Calculated properties

Task: estimate the rev-vdW-DF2 result for the elementary step BHOC(CH3)(CHC(CH3)(O))(ads) → acac(ads) + BH(ads) on the Pt(111) surface (acac: acetylacetonate) (remark: not checked against measurements).
Answer: ΔE_rxn (species adsorbed separately) 0.52 eV

Task: estimate the RPBE//rev-vdW-DF2 result for the reaction Ir(C2H4)(Cp)* → Ir(Cp)* + C2H4* on Ir(100) (remark: this method puts whole depositions too far uphill; an adsorbate's ring lies on the surface, and has nearly left its metal).
Answer: ΔE_rxn (species adsorbed separately) -0.82 eV

Task: estimate the rev-vdW-DF2//r²SCAN+rVV10 result for the etch step SF4(g) → F (on 1 Sn) + SF3 (on 1 O) (SF4 breaking its S-F bond) on bare rutile SnO2(110) (1.29 nm² cell) (remark: not checked against measurements; sensitive to the slab's thickness).
Answer: ΔE (separated reactants → product) -1.75 eV

Task: estimate the HSE06-D3(BJ)//r²SCAN+rVV10 result for the reaction Cl(g) + H* → HCl(g) (abstraction by a radical) at a surface Si atom on hydrogen-covered 4H-SiC(11-20) (slab model with a 1.07 nm² lateral cell) (remark: not checked against measurements; other bonds change too).
Answer: reaction energy from separated reactants to separated products -0.61 eV, reaction energy from separated reactants to adsorbed products, before desorption -1.06 eV and desorption energy E_des (gaseous product) 0.45 eV

Task: estimate the RPBE//r²SCAN+rVV10 result for the reaction O-AlMe(OiPr)* + OH → O-AlMe(OCMe2)* + H2O (hydrogen abstraction by a radical; following O-H* + AlMe2(OiPr) → O-AlMe(OiPr)* + CH4; the grafted Al is bonded to one O and one OH of the surface) on α-cristobalite SiO2(101) with 4.9 single silanols per nm² (1.63 nm² cell) (remark: not checked against measurements).
Answer: reaction energy from separated reactants to separated products -1.21 eV, reaction energy from isolated reactants to adsorbed products (before desorption) -1.57 eV and desorption energy of the gaseous byproduct 0.36 eV

Task: estimate the HSE06-D3(BJ)//r²SCAN+rVV10 result for the reaction SiH2Cl* → SiH2* + Cl* (decomposition of an adsorbed fragment; the group's Cl moves to a surface Ge atom that is three or more bonds from its site, and its Si atom bonds to a surface Ge atom that is two bonds from its site) at the two atoms of one dimer (Ge-SiH2Cl and Sn-Cl) on Ge(001)-(2×1) with no spectator adsorbates around the reaction site (slab model with a 2.56 nm² lateral cell) (remark: not checked against measurements; a state with two lone dangling bonds may have a lower, spin-polarized form; other bonds change too; the reference surface relaxed to a lower form).
Answer: E_rxn 0.72 eV

Q: What does optB88-vdW//rev-vdW-DF2 give for Al(C2H5)I2* → Al(C2H5)I* + I* on η2-CuAl(001) (Al/Cu-terminated, axis convention b < c < a) (remark: this method puts whole depositions too far uphill)?
A: The ΔE_rxn (species adsorbed separately) is 0.06 eV.

Task: estimate the optB88-vdW//rev-vdW-DF2 result for the bond-breaking step CH3CH2I* → CH2CH2I* + H* on iodine-precovered ruthenium (0001), 4.9 I nm⁻² (slab area 1.02 × 10⁻¹⁴ cm² per cell) (remark: not checked against measurements; an adsorbed state may be short-lived).
Answer: ΔE_rxn (species adsorbed separately) 0.59 eV